Crystal; experiment; Functional; Calculated direct band gap [eV]
herzenbergite (SnS); smallest direct gap 1.3 eV (orthorhombic, approximate); HSEsol; 1.638